Computed values

At the r²SCAN level, the Be-O pair (BeC–OC) in diamond (C) (charge state -1, Cs symmetry) shows an average distance between the defect O atom and 2 neighboring C atoms of 1.457 Å, a d(Be–O) at the defect of 1.616 Å and a total spin magnetic moment of 1 μB.